{"formula": "amorphous In-Ga oxide (In:Ga = 1:2)", "case": "Ga atom (bonded to 6 O at 1.91 to 2.17 Å), defect-free, quenched sample 4", "xc": "DFT-r2SCAN", "remark": "such values missed their lab check; a learned potential made the glass", "⁷¹Ga C_Q [MHz]": -6.3, "η (EFG)": 0.81}
{"formula": "amorphous Ga-Zn oxide (Ga:Zn = 5:1)", "case": "Ga atom (bonded to 4 O; 3.74 Å from the defect) at interstitial H (charge -1; as H on metal; nearest metals Zn at 1.7 Å, Ga at 1.7 Å, Ga at 2.6 Å, Ga at 2.6 Å and Ga at 3.3 Å)", "xc": "DFT-r2SCAN", "remark": "such values missed their lab check; a learned potential made the glass; usually not the lowest form at this charge", "⁷¹Ga C_Q [MHz]": 31.3, "η (EFG)": 0.70}
{"formula": "a-InGaZnO (In:Ga:Zn = 1:4:1)", "case": "Ga atom (bonded to 5 O; to 4 O without the defect; 2.41 Å from the defect) at interstitial H (charge -1; as a hydroxyl; nearest metals Ga at 2.4 Å, Ga at 2.4 Å, Ga at 2.5 Å, In at 2.6 Å and Ga at 2.8 Å)", "xc": "LAK on r²SCAN geometries", "remark": "such values missed their lab check; a learned potential made the glass; metals trap two of the electrons, and in HSE06 such forms are almost never as stable as charge +1; includes a lasting rearrangement of the glass", "⁷¹Ga C_Q [MHz]": 17.3}
{"formula": "amorphous Ga-Zn mixed oxide with a molar Ga-to-Zn ratio of 1:2", "case": "Ga atom (bonded to 4 O and 1 H; to 4 O without the defect; 1.92 Å from the defect) at an O vacancy holding two H (charge +2; as one H on metal and a hydroxyl; the missing O was bonded to 2 Ga and 1 Zn; nearest metals Ga at 1.9 Å, Ga at 1.9 Å, Ga at 2.9 Å, Zn at 3.0 Å and Zn at 3.3 Å)", "xc": "DFT-r2SCAN", "remark": "such values missed their lab check; a learned potential made the glass", "⁷¹Ga C_Q [MHz]": -8.1, "η (EFG)": 0.66}